crystal, space group, system, theory, remark, mean phonon-defect scattering rate from the force-constant change alone (0.5 THz) [ns⁻¹], mean phonon-defect scattering rate from the force-constant change alone (1 THz) [ns⁻¹], mean phonon-defect scattering rate from the force-constant change alone (1.5 THz) [ns⁻¹], mean phonon-defect scattering rate from the force-constant change alone (2 THz) [ns⁻¹], mean phonon-defect scattering rate from the force-constant change alone (3 THz) [ns⁻¹], mean phonon-defect scattering rate from the force-constant change alone (4 THz) [ns⁻¹]
ZnInGaO4, R3m, "Ce on In's site, ordered model, charge +1, no free-carrier scattering, 1e20 defects/cm³", HSE06 (partly with r²SCAN force constants) + T-matrix and Boltzmann transport, "the same calculation in r2SCAN missed its lab check on dopants that give free carriers; the defect's scattering is probably a little low; the real, disordered material conducts heat much less well", 0.0090, 0.13, 0.65, 2.1, 41, 43